molybdenum platinum silicide MoPt₂Si₃ (#26), neutral platinum-on-silicon antisite defect (Pt_Si) (next to 2 Mo, 4 Pt and 2 Si), supercell size: 24 atoms, reference: pure elements / r2SCAN / energy of formation 2.11 eV
CaRbH₆N₃ (#15), neutral nitrogen vacancy (V_N) (4-fold site), supercell size: 44 atoms, reference: pure elements / HSE06 (remark: doubtful: it includes the strain energy of another functional's geometry) / energy of formation 3.03 eV
Ti-Ni-Cu compound Ti₂Ni₃Cu₃ (#155), neutral nickel-on-titanium antisite defect (Ni_Ti), supercell size: 32 atoms, reference: pure elements / HSE06 (remark: doubtful: it includes the strain energy of another functional's geometry) / energy of formation 2.45 eV
zinc indium aluminum selenide Zn₃InAlSe₆ (#146), neutral selenium vacancy (V_Se) (next to 1 Al, 1 In and 1 Zn), supercell size: 33 atoms, reference: pure elements / r2SCAN+D3(BJ) / energy of formation 2.74 eV
Cd2HgTe3 (C2), neutral Cd interstitial, 24-atom cell, from the pure elements / r2SCAN / energy of formation 0.87 eV
Y-Ir-Rh compound Y₂Ir₃Rh (#166), neutral iridium vacancy (V_Ir), supercell size: 24 atoms, reference: pure elements / r2SCAN / energy of formation 2.48 eV
AlBAs₂ (#1), neutral interstitial hydrogen (Hᵢ), supercell size: 24 atoms, reference: pure elements / r2SCAN+D4 / energy of formation 1.43 eV
titanium iron carbide TiFe₃C (#221), neutral carbon vacancy (V_C), supercell size: 35 atoms, reference: pure elements / HSE06 (remark: doubtful: it includes the strain energy of another functional's geometry) / energy of formation 0.96 eV
lanthanum yttrium aluminum oxide LaYAl₂O₆ (#44), neutral yttrium vacancy (V_Y), supercell size: 40 atoms, reference: pure elements / MACE-MPA-0 (machine-learned potential) / energy of formation 11.16 eV
Y₈CTe₃S₃ (#166), neutral yttrium vacancy (V_Y) (5-fold site), supercell size: 30 atoms, reference: pure elements / PBEsol / energy of formation 2.25 eV
titanium tungsten aluminum carbide Ti₄WAl₂C₃ (#160), neutral titanium vacancy (V_Ti) (site 4 of 4), supercell size: 40 atoms, reference: pure elements / r2SCAN / energy of formation 5.41 eV
GaGeSe (#166), neutral gallium-on-germanium antisite defect (Ga_Ge), supercell size: 24 atoms, reference: pure elements / vdW-DF3-opt1 (remark: doubtful: it includes the strain energy of another functional's geometry) / energy of formation 0.45 eV
Ba-Pd-Cu-Al compound Ba₂PdCuAl₆ (#166), neutral aluminum vacancy (V_Al), supercell size: 40 atoms, reference: pure elements / HSE06 (remark: doubtful: it includes the strain energy of another functional's geometry) / energy of formation 1.12 eV
Ca-Y compound Ca₃Y (#129), neutral yttrium vacancy (V_Y), supercell size: 32 atoms, chemical potential limit: Ca-rich / LDA / energy of formation 2.14 eV
Ca2Zn4InGa3 (P-4m2), neutral Zn vacancy (site 1 of 3), 30-atom cell, from the pure elements / SG4 (remark: doubtful: it includes the strain energy of another functional's geometry) / energy of formation 1.38 eV
Co-Au-Cu-Sn compound CoAu₂Cu₃Sn₆ (#156), neutral gold vacancy (V_Au) (next to 1 Co, 1 Cu and 6 Sn), supercell size: 36 atoms, reference: pure elements / PBEsol / energy of formation 1.19 eV
hafnium zirconium titanium sulfide Hf₂ZrTiS₈ (#156), neutral zirconium-on-hafnium antisite defect (Zr_Hf) (site 1 of 2), supercell size: 36 atoms, reference: pure elements / r2SCAN+rVV10 / energy of formation 0.04 eV
palladium zirconium tungsten selenide PdZrWSe₆, neutral selenium vacancy (V_Se) (site 2 of 6) in a sheet, supercell size: 27 atoms, reference: pure elements / PBEsol / energy of formation 1.93 eV
Mn-Ru-Ni-Al compound MnRuNiAl (#216), neutral nickel vacancy (V_Ni), supercell size: 32 atoms, reference: pure elements / r2SCAN+rVV10 / energy of formation 2.48 eV
MoW₃SSe₇ (#6), neutral selenium vacancy (V_Se) (site 6 of 7), supercell size: 24 atoms, reference: pure elements / vdW-DF-cx (remark: doubtful: it includes the strain energy of another functional's geometry) / energy of formation 3.23 eV
ordered Cd₀.₂₅Zn₀.₇₅Te (#1), neutral cadmium-on-zinc antisite defect (Cd_Zn) (site 2 of 3), supercell size: 32 atoms, reference: pure elements / r2SCAN+SOC (remark: doubtful: it includes the strain energy of another functional's geometry) / energy of formation 0.00 eV
Y-Ru compound Y₈Ru (#189), neutral yttrium vacancy (V_Y) (14-fold site), supercell size: 27 atoms, chemical potential limit: Y-rich / SCAN+rVV10 (remark: doubtful: it includes the strain energy of another functional's geometry) / energy of formation 2.72 eV
titanium iridium oxide Ti₂IrO₅ (#12), neutral titanium vacancy (V_Ti) (site 1 of 2), supercell size: 48 atoms, reference: pure elements / r2SCAN / energy of formation 3.66 eV
Ga6PAs2Sb3 (P1), neutral Ga vacancy (site 2 of 6), 24-atom cell, from the pure elements / PET-OMAD-S (machine-learned potential) / energy of formation 1.88 eV
Nb-W-Mo compound NbW₅Mo₂ (#12), neutral tungsten vacancy (V_W) (next to 2 Mo, 1 Nb and 5 W), supercell size: 24 atoms, reference: pure elements / r2SCAN+SOC (remark: doubtful: it includes the strain energy of another functional's geometry) / energy of formation 4.02 eV
tin zinc selenide SnZnSe₂ (#186), neutral tin vacancy (V_Sn), supercell size: 32 atoms, reference: pure elements / r2SCAN+D3(BJ) / energy of formation 1.96 eV
Sn₂HfGeO₈ (#115), neutral oxygen vacancy (V_O) (next to 1 Ge and 2 Sn), supercell size: 24 atoms, reference: pure elements / MACE-MPA-0 (machine-learned potential) / energy of formation 3.61 eV
In₂Li₂STe₃ (#5), neutral tellurium vacancy (V_Te) (site 2 of 2), supercell size: 32 atoms, reference: pure elements / PBEsol / energy of formation 1.71 eV
Ga₄NP₂As (#156), neutral gallium-on-arsenic antisite defect (Ga_As), supercell size: 32 atoms, reference: pure elements / PBEsol / energy of formation 1.20 eV
calcium rhodium phosphide Ca₂Rh₃P (#166), neutral phosphorus vacancy (V_P), supercell size: 24 atoms, reference: pure elements / r2SCAN+SOC / energy of formation 4.04 eV
Mg-Pt-Al compound MgPt₆Al (#123), neutral platinum-on-aluminum antisite defect (Pt_Al), supercell size: 32 atoms, reference: pure elements / MS-PBEl (remark: doubtful: it includes the strain energy of another functional's geometry) / energy of formation 3.59 eV
potassium lead chromium oxide K₂PbCr₂O₈ (#166), neutral lead interstitial (Pbᵢ), supercell size: 26 atoms, reference: pure elements / r2SCAN+rVV10 / energy of formation 4.90 eV